[TM] La3Rh2In3 (P-62m, No. 189), same cell size and shape as Sc3Rh2In3: mean density of states in a window of roughly ±0.2 eV centred on EF = 0.720 states/eV per atom